Mn2Fe3Pd3Ni2 (P4mm), (110) surface, 5.7 Å film by r²SCAN (remark: not the ground state) -> work function 4.44 eV
Zr2TiGeO8 (I-4), Sb_Ge center, 1/4 substitution by HSE -> calculated widest gap near the Fermi level 3.145 eV, calculated gap between filled and empty levels 1.137 eV, net spin moment of the cell 1 μB, largest spin moment on one atom 0.180 μB
SrCa5Sn10 (Amm2) by r²SCAN -> transverse speed of sound in a polycrystal 1.937 km/s, elastic Debye temperature 209.2 K
TaNb2Al(110) surface (P4/mmm), film thickness 7.2 Å by optPBE-vdW -> density of states within about 0.2 eV of the Fermi level 1.207 states/eV per atom
CdAt2 (R-3m), 2D form, 2-layer slab by MGGAC -> ionization potential 6.38 eV
Li2SrAg2P2(10-11) surface (R-3m), film thickness 7.4 Å by rev-vdW-DF2 -> electron affinity 3.43 eV
Zr2Ta2AlC3 (P3m1), Al_Ta[0] center (site 4 of 4), vs. pure elements, 48 atoms/cell by optB88-vdW (remark: doubtful: it includes the strain energy of another functional's geometry) -> formation energy 2.32 eV
Mo2Se3Te (C2/m) by r2SCAN+D3(BJ) -> formation energy -0.63 eV per atom
Ti5Ru4Al (P4/mmm) by GGA-PBEsol -> bulk modulus 198 GPa
chalcopyrite GaAlAs2(110) surface, film thickness 18.0 Å by LDA -> ionization potential 5.19 eV
CsCaI3 (R-3c), Br_I center, 1/18 substitution by HSE (remark: doubtful: the cells may differ in a second way, such as a distortion that only some of them made, so their differences needn't come from the stated change) -> calculated widest gap near the Fermi level 4.899 eV, calculated gap between filled and empty levels 4.899 eV
BaNi2Ge (R-3m) by HSE (remark: doubtful: it includes the strain energy of another functional's geometry) -> formation energy -0.39 eV per atom
MgHfZn(100) surface (P4/nmm), film thickness 8.0 Å by r²SCAN -> mean distance to the nearest neighbour 2.807 Å, distance between the film's outermost nuclei 6.729 Å, shortest distance between two atoms 2.704 Å
Cd4HgO5(001) surface (I4/m), film thickness 7.1 Å by HSE (remark: doubtful: it includes the strain energy of another functional's geometry) -> surface energy 0.59 J/m²
MgYAl(10-10) surface (P-62m), film thickness 19.0 Å by r²SCAN -> calculated band gap 0.00 eV
Cr2Co (I4/mmm), (101) surface, 9.4 Å film by HSE -> work function 4.65 eV
CaSe2O5 (C2/c), Cu_i[0] center, vs. pure elements, 32 atoms/cell by GGA-PBEsol -> formation energy 1.79 eV
211 MAX phase Nb2AlC, Pb_Al center, 1/8 substitution by BEEF-vdW -> density of states within about 0.4 eV of the Fermi level 0.388 states/eV per atom
Sr5Bi2O2 (P4/mmm) by GGA-PBEsol -> elastic constant C33 85.85 GPa, elastic constant C44 25.88 GPa, Poisson's ratio (Hill average) 0.262, longitudinal speed of sound in a polycrystal 3.729 km/s, transverse speed of sound in a polycrystal 2.116 km/s, elastic Debye temperature 230.1 K
Ti5Si3 (I4/mcm), V_Ti[0] center (14-fold site), 32-atom supercell by HSE -> density of states within about 0.4 eV of the Fermi level 0.679 states/eV per atom
Ta3WRu2(101) surface (P4/mmm), film thickness 9.0 Å by GGA-PBEsol -> surface energy 3.36 J/m²
YHI2 (R3m) by mBEEF -> hole mass (harmonic mean over directions) 1.630 m_e
YIrZn(100) surface (Cmcm), film thickness 8.3 Å by HSEsol -> work function 3.37 eV
LaNi2GeN (Cmcm) by r²SCAN -> density of states within about 0.2 eV of the Fermi level 0.532 states/eV per atom
delafossite ScCuO2 (R-3m), Te_Sc center, 1/7 substitution by revPBE0 -> calculated gap between filled and empty levels 2.048 eV, net spin moment of the cell 1 μB, largest spin moment on one atom 0.494 μB
M-type LuTaO4, Ir_Lu center, 1/4 substitution by HSE -> calculated widest gap near the Fermi level 3.371 eV, calculated gap between filled and empty levels 3.371 eV
TiTaIr2 (P4/mmm), V_Ti[0] center, vs. pure elements, 32 atoms/cell by PET-MAD-S 1.6 (machine-learned potential) -> formation energy 2.18 eV
Ga2Al3 (R-3m), (10-11) surface, 10.0 Å film by PET-OMat-S (machine-learned potential) -> surface energy 0.61 J/m²
La3ScO6 (Amm2) by GGA-PBEsol -> calculated smallest direct gap 3.716 eV
Sr3IrN3 (P63/m), C_N center, 1/12 substitution by r²SCAN -> lattice constant a 7.714 Å, lattice constant c 5.303 Å, mean distance from the doped site to its nearest neighbour 1.775 Å, change in volume per atom 1.052 %
Hf3ZrS6Se2 (P3m1), Zr_Hf[0] center (site 3 of 3), 36-atom supercell by HSE06+D3(BJ) -> calculated widest gap near the Fermi level 1.204 eV, calculated gap between filled and empty levels 1.204 eV
Sr2AgAl (P21/m), (010) surface, 4.7 Å film by LDA -> density of states within about 0.2 eV of the Fermi level 0.935 states/eV per atom